Simulation summary

Q: What does SevenNet-0 (machine-learned potential) give for orthorhombic molybdenum digermanide in Pnma (+3% equibiaxial strain in (001))?
A: The elastic strain energy is 21.46 meV/atom and the mean in-plane stress (negative in compression) is 6.543 GPa.